Simulation summary

r2SCAN gives NbO (space group P4/nmm) (remark: doubtful: the cell is unstable against strain in DFT) an elastic stiffness constant C11 of 331.9 GPa, an elastic stiffness constant C12 of 375.3 GPa, an elastic stiffness constant C13 of 156.8 GPa, an elastic stiffness constant C33 of 233.7 GPa and an elastic stiffness constant C44 of -92.62 GPa.
HSE06 gives Hf₂ScRbO₆ (space group P4/mmm) a calculated direct band gap of 3.294 eV.
PBEsol predicts that Al₂CuCo₃ (space group P3m1) (at 1.5 GPa) has a volumetric change of -0.893 %.
MACE-MPA-0 (machine-learned potential) gives GaInNAs (space group Pmm2) (remark: doubtful: it relaxed to a cell whose proportions differ from the given one's by over 8%) a shear modulus (VRH average) of 19.96 GPa, an E_Hill of 54.90 GPa, a Poisson's ratio νH in the Hill approximation of 0.376, a Vickers hardness (empirical model) of 3.013 GPa, a longitudinal wave velocity of the polycrystalline aggregate of 4.115 km s⁻¹ and a transverse wave speed cT in a polycrystalline solid of 1.837 km s⁻¹.